GFN1-xTB (tight binding) predicts that AlB4N5 (R3m) has an electron effective mass of 2.46 m_0.

r²SCAN+D4 predicts that tetragonal BaCu2F2S2Sr (P4mm, tetragonal) has an electron effective mass of 0.52 m_0.

MS0 gives Mg2Zn2STe3 (Pmm2) an electron effective mass of 0.19 m_0.

DFT-PBEsol gives orthorhombic CaCd2Hg2S5 (Imm2, orthorhombic) an electron effective mass of 0.12 m_0.

DFT (LDA) gives orthorhombic Al3AsNP (Imm2, orthorhombic) an electron effective mass of 0.16 m_0.

DFT-r2SCAN gives LuAgOSe (P4/nmm) an electron effective mass of 0.20 m_0.

DFT-r2SCAN gives rhombohedral B3InN3P (R3m, rhombohedral) an electron effective mass of 0.42 m_0.

r²SCAN+rVV10 predicts that orthorhombic NO3Sr2Ta (Cmcm, orthorhombic) (remark: doubtful) has an electron effective mass of 0.31 m_0.

DFT-r2SCAN predicts that triclinic Bi2In2O3S3 (P1, triclinic) has an electron effective mass of 0.47 m_0.

DFT-PBEsol predicts that cubic CaH6IrLi (F-43m, cubic) has an electron effective mass of 0.49 m_0.

DFT-r2SCAN predicts that rhombohedral GaIn3N5Sc (R3m, rhombohedral) has an electron effective mass of 0.13 m_0.

DFT-r2SCAN predicts that tetragonal AgAsSc2Se2 (I-4m2, tetragonal) has an electron effective mass of 1.16 m_0.

r²SCAN+SOC gives rhombohedral Ag3Na3Sb2 (R-3m, rhombohedral) (remark: doubtful) an electron effective mass of 0.19 m_0.

DFT-PBEsol predicts that tetragonal BaS4W (I41/a, tetragonal) has an electron effective mass of 1.29 m_0.

r²SCAN+D3(BJ) predicts that monoclinic Li2ScSe4Y (P2/m, monoclinic) (remark: doubtful) has an electron effective mass of 0.56 m_0.

r²SCAN+D3(BJ) predicts that InGa3Sb4Se4 (Cm) has an electron effective mass of 0.25 m_0.

DFT (LDA) gives YLaAl2O6 (R-3) an electron effective mass of 0.54 m_0.

PBEsol+D3(BJ) gives monoclinic Hg3I3P (Pm, monoclinic) an electron effective mass of 0.11 m_0.

r²SCAN+rVV10 predicts that ZnPbSSe (P-6m2) has an electron effective mass of 0.34 m_0.

DFT-HSE06 predicts that trigonal BaPb2S3 (P-3m1, trigonal) has an electron effective mass of 0.26 m_0.

vdW-DF2 gives monoclinic SSc2SeTe (P21/m, monoclinic) an electron effective mass of 0.98 m_0.

r²SCAN+rVV10 predicts that triclinic Br5CaClMn (P1, triclinic) has an electron effective mass of 0.99 m_0.

DFT (LDA) gives tetragonal AgGa2PSe2 (I-4m2, tetragonal) (remark: doubtful: the gap is so narrow that the bands may be inverted) an electron effective mass of 0.05 m_0.

DFT (LDA) predicts that rhombohedral F3K3MoO3 (R3, rhombohedral) has an electron effective mass of 2.77 m_0.